Crystal  Case  Method  Remark  Result
silicon vacancy close to the Si(001)/Al<sub>2</sub>O<sub>3</sub> interface  4.6 Å into the Si from interface 2, the lower (001) face of Si against Al2O3, at a site bonded to 4 Si  TASK  one site in one model; a nearby site is lower; a lower state of another sort isn't counted; the same calculation in HSE06 missed its lab check  U_eff (q = 0) 1.13 eV
bare Ag(111)  ordered monolayer of the phosphonic acid C7H9O3P (R-PO(OH)2 → RPO3H* + ½ H2, R = benzyl), 4.63 molecules per nm², 2 per cell  rev-vdW-DF2  not checked against measurements  reaction energy per molecule relative to the uncoated surface and gas-phase molecules (negative = favorable) -1.48 eV; area-normalised energy of reaction between the uncoated substrate and the vapour (negative when exothermic) -6.9 eV/nm²; bare-substrate work function 4.78 eV
amorphous In-Ga-Zn-O (In:Ga:Zn = 1:1:2)  O atom (bonded to 2 In and 1 Ga; 3.63 Å from the defect) at interstitial H (charge -1; as a hydroxyl; nearest metals Ga at 2.3 Å, Zn at 2.5 Å, Ga at 2.5 Å, Ga at 2.8 Å and Zn at 3.0 Å)  r²SCAN  such values missed their lab check; a learned potential made the glass; metals trap two of the electrons, and in HSE06 such forms are almost never as stable as charge +1; includes a lasting rearrangement of the glass  ¹⁷O quadrupolar coupling constant C_Q 5.61 MHz; EFG tensor asymmetry 0.58
hydroxylated hexagonal La2O3(0001), with 10.0 OH per nm²  band of the O-H stretch of OH bonded to three La (2 modes per cell) at the reacting site before the step O-H* + SiMe3(NMe2) → O-SiMe3* + HNMe2, 1.2 nm² cell  GGA-PBEsol  not checked against measurements; one of several forms of this termination  absolute IR intensity A per cell (E-field perpendicular to the surface) 14 km/mol